DFT results

Q: What does r²SCAN+SOC give for a Pd₄AuIn(1 0 0) slab [C2/m, no. 12] (16.8 Å thick film) (remark: doubtful)?
A: The density of states within about 0.2 eV of the Fermi level is 0.455 states/eV per atom.

Q: What does DFT-PBEsol give for In₂BiSe₄ [Imma, no. 74]?
A: The density of states within about 0.4 eV of the Fermi level is 0.258 states/eV per atom.

Q: What does DFT (LDA) give for Nb substituting for Ga in hexagonal GaTe [P63/mmc] (1 in 16) (remark: doubtful: a missing or small moment may come from starting with too little spin, or none)?
A: The theoretical gap between filled and empty levels is 0.000 eV.

Q: What does DFT-r2SCAN give for a NiAu₄(1 1 0) slab [I4/m, no. 87] (4.5 Å thick film)?
A: The mean distance to the nearest neighbour is 2.644 Å, the distance between the film's outermost nuclei is 3.156 Å and the shortest distance between two atoms is 2.601 Å.

Task: estimate the SevenNet-0 (machine-learned potential) result for a neutral interstitial H atom in CaMgTaN₃ [P2₁/m, no. 11] (pure-element reservoirs, 24-atom supercell).
Answer: formation energy 0.43 eV

Q: What does HSEsol give for a BeHg₅Te₆(0 1 0) slab [Cm, no. 8] (20.2 Å thick film)?
A: The theoretical smallest direct gap is 0.916 eV.

Task: estimate the DFT-HSE06 result for LaTa₂N₄ [Cmcm, no. 63].
Answer: density of states within about 0.4 eV of the Fermi level 0.136 states/eV per atom

Q: What does r²SCAN+rVV10 give for a neutral Ga-on-Cu antisite defect in Cu₂MnGaSe₄ [I4̄2m, no. 121] (supercell size: 32 atoms)?
A: The density of states within about 0.4 eV of the Fermi level is 0.298 states/eV per atom, the spin polarisation near the Fermi level is 55.81 %, the net spin moment of the cell is 18 μB and the largest spin moment on one atom is 4.306 μB.